DFT results

At the HSE06+D3 level, a two-dimensional structure of rhombohedral Cu2SnBr6 [R-3, #148] (3-layer) shows a calculated band gap of 1.7 eV. At the PBEsol+SOC level, tetragonal NiBi2O6 [P42/mnm, #136] shows a calculated band gap of 0.0 eV. At the hybrid DFT (HSE06) level, the (100) surface of V3C [Pnma] (8.2 Å film) shows a calculated band gap of 0.0 eV. According to DFT (LDA), the (101) tetragonal K2SCl4Br2 surface [I4/m, #87] (22.7 Å slab) has a calculated band gap of 1.9 eV. According to AM05, the (010) orthorhombic ordered In0.8Ga0.2P0.8As0.2 surface [Imm2, #44] (6.2 Å slab) has a calculated band gap of 0.3 eV. At the hybrid DFT (HSE06) level, orthorhombic CsNa2H2F [Immm, #71] shows a calculated band gap of 3.8 eV. At the GAM level, the (001) monoclinic Ag2Zn3Ga2 surface [C2/m, #12] (19.6 Å slab) shows a calculated band gap of 0.0 eV. According to HSE12, Rb2KCu3As2 [R-3m] has a calculated band gap of 2.3 eV. At the LAK level, the (110) cubic Ca2AuBi surface [Fm-3m, #225] (7.9 Å slab) shows a calculated band gap of 0.0 eV. According to PBEsol+DMFT, the (010) orthorhombic RuNi5 surface [Pmmn, #59] (7.5 Å slab) has a calculated band gap of 0.0 eV. According to hybrid DFT (HSE06), the (110) tetragonal Ti4MoCo3 surface [P4/mmm, #123] (6.4 Å slab) has a calculated band gap of 0.0 eV. According to DFT (PBEsol), orthorhombic MgZn2Te3 [Cmc21, #36] has a calculated band gap of 1.5 eV. According to DFT (LDA), tetragonal Rb2InBr5 [P4/mmm, #123] has a calculated band gap of 1.6 eV. At the HISS+SOC level, a two-dimensional structure of tetragonal Sr2ZnO2I2 [I4/mmm, #139] (3-layer) shows a calculated band gap of 3.8 eV. According to rev-vdW-DF2, orthorhombic ordered Mo0.25W0.75O2F2 [Imm2, #44] has a calculated band gap of 2.5 eV. At the HSEsol level, monoclinic Sr2GeAs2 [P21/c, #14] shows a calculated band gap of 0.9 eV. At the hybrid DFT (HSE06) level, the (010) monoclinic BaAu4As2 surface [C2/m, #12] (13.2 Å slab) shows a calculated band gap of 0.2 eV. At the DFT (PBEsol) level, the (11-20) rhombohedral Pb2CdSnTe4 surface [R3m, #160] (4.5 Å slab) shows a calculated band gap of 1.0 eV. According to HISS+SOC, the (100) surface of Y2Sb [I4/mmm] (8.7 Å film) has a calculated band gap of 0.0 eV. According to HSE03, the (110) tetragonal Ti2WRh surface [P4/mmm, #123] (8.7 Å slab) has a calculated band gap of 0.0 eV. According to HSE06+D3(BJ), a sheet of In2Ga2Se5Te [Cm] (2 layers) has a calculated band gap of 0.3 eV. At the DFT (r2SCAN) level, the (100) tetragonal Na2TlPO4 surface [I-42m, #121] (11.2 Å slab) shows a calculated band gap of 2.9 eV. According to DFT (PBEsol), the (100) tetragonal CaY2Zn2 surface [P4/mbm, #127] (12.3 Å slab) has a calculated band gap of 0.0 eV. At the DFT (LDA) level, monoclinic SnIrPtO6 [Cm, #8] shows a calculated band gap of 0.0 eV. At the hybrid DFT (HSE06) level, the (100) monoclinic VTaC2 surface [C2/m, #12] (12.9 Å slab) shows a calculated band gap of 0.0 eV. At the HSE06+D3(BJ) level, a two-dimensional structure of trigonal SbTeBr [P3m1, #156] (2-layer) shows a calculated band gap of 1.0 eV. At the rev-vdW-DF2 level, cubic TiMnRuAl [F-43m, #216] shows a calculated band gap of 0.0 eV. At the DFT (r2SCAN) level, the (110) tetragonal Co2Pt3 surface [I4/mmm, #139] (7.6 Å slab) shows a calculated band gap of 0.0 eV. At the r2SCAN+rVV10 level, the (010) monoclinic strontium iron niobate surface [P21/c, #14] (8.3 Å slab) (remark: not the ground state) shows a calculated band gap of 0.8 eV. Experimentally, bulk Sr2FeNbO6 (cubic double perovskite, Fm-3m) has a band gap of 2.06 eV. According to HSEsol, the (110) tetragonal Sr2CaMg3 surface [P4/mmm, #123] (8.6 Å slab) has a calculated band gap of 0.0 eV. According to v2-sregTM, hexagonal Mg2Ga [P63/mmc, #194] has a calculated band gap of 0.0 eV. According to hybrid DFT (HSE06), cubic AgSnSb [F-43m, #216] has a calculated band gap of 0.0 eV.